Simulation summary

rhombohedral AuSbTe2 in R-3m, No. 166 by RPBE+D3 (remark: doubtful) -> mean Fermi velocity 8.941 10⁵ m/s